Simulation summary

Formula	Symmetry	Case	Method	Remark	Surface energy γ [J/m2]	lab value
(101) β-Sn surface	I4₁/amd	11.3 Å thick	DFT-PBE	-	0.4	Sn (I41/amd): mean surface energy 0.68 J/m² (polycrystal)
(001) orthorhombic CrO₃Y surface	Pnma	5.2 Å thick	PET-OMat-S (machine-learned potential)	not the ground state	1.5	-
(100) orthorhombic ordered W₀.₅Mo₀.₅O₂ surface	Cmmm	10.5 Å thick	DFT-PBEsol	-	1.9	-
FeCo4	C2/m	(001) surface, 15.8 Å film	PET-OMat-S (machine-learned potential)	-	2.6	-
(111) cuprite Cu₂O surface	-	7.3 Å thick	LDA+U	doubtful: it includes the strain energy of another functional's geometry	1.2	-
(110) B2 MnNi surface	Pm3̄m	10.1 Å thick	DFT-PBEsol	-	2.0	-
(001) arsenopyrite AsFeS surface	-	5.3 Å thick	PW91	doubtful: it includes the strain energy of another functional's geometry	1.1	-
(010) orthorhombic BiISe surface	Pnma	4.2 Å thick	DFT (LDA)	doubtful: it includes the strain energy of another functional's geometry	0.3	-
(001) monoclinic MoNiRu surface	C2/m	6.0 Å thick	DFT-PBEsol	-	3.3	-
(001) orthorhombic Mn₂S₃Zn surface	Immm	10.7 Å thick	PET-OMat-S (machine-learned potential)	not the ground state	0.6	-
(001) pyrite-type IrS₂ surface	-	8.5 Å thick	DFT-PBEsol	-	0.7	-
(010) monoclinic Be₃SSe₂TeZn surface	Cm	3.8 Å thick	DFT-PBEsol	doubtful: it includes the strain energy of another functional's geometry	0.7	-